First-principles data

gaseous RuO2(OH)2, name: dihydroxodioxoruthenium / CCSD(T)//ωB97X-D3(BJ) (remark: not checked against measurements; a large triples correction) / vertical detachment energy of the anion 2.44 eV
gaseous (SiF3)2O, name: hexafluorodisiloxane / CCSD(T)//ωB97X-D3(BJ) (remark: not checked against measurements; the ion is at best metastable) / vertical detachment energy of the anion 2.77 eV